Simulation summary

Compound; Space group; Case; Functional; Remark; Surface energy [J/m²]
tetragonal YScN2; I41/amd; (0 0 1) face, 13.9 Å film; HISS; doubtful: it includes the strain energy of another functional's geometry; 1.2
Sr3Zn3Ga; P-1; (010) surface, 11.1 Å film; DFT-PBEsol; -; 0.4
Pd4Te; Fdd2; (100) surface, 9.6 Å film; DFT (r2SCAN); doubtful: it includes the strain energy of another functional's geometry; 0.9
orthorhombic Ba6Mg2In; Fmmm; (1 0 0) face, 9.1 Å film; r2SCAN+SOC; doubtful: it includes the strain energy of another functional's geometry; 0.4
monoclinic Zr3W3N4; C2; (1 0 0) face, 3.9 Å film; DFT-PBEsol; -; 2.3
tetragonal Zr2FeSi2; P4/mbm; (1 0 0) face, 12.3 Å film; hybrid DFT (HSE06); doubtful: it includes the strain energy of another functional's geometry; 2.2
tetragonal Fe5PtPd3Ni; P4mm; (1 1 0) face, 3.7 Å film; hybrid DFT (HSE06); doubtful: it includes the strain energy of another functional's geometry; 1.7
tetragonal Hf4IrAs; P4/mcc; (1 0 1) face, 4.2 Å film; MS-PBEl; doubtful: it includes the strain energy of another functional's geometry; 1.8
tetragonal Sc2RuZn4; P4/nmm; (1 0 0) face, 16.7 Å film; r2SCAN+SOC; doubtful: it includes the strain energy of another functional's geometry; 1.6
HfRuPtSi2; I-4m2; (100) surface, 3.9 Å film; WC; doubtful: it includes the strain energy of another functional's geometry; 2.1
monoclinic NbVO5; P21/m; (0 1 0) face, 9.2 Å film; hybrid DFT (HSE06); -; 0.7
tetragonal Cs2PbCl2Br2; I4/mmm; (1 0 0) face, 14.0 Å film; DFT (LDA); doubtful: it includes the strain energy of another functional's geometry; 0.2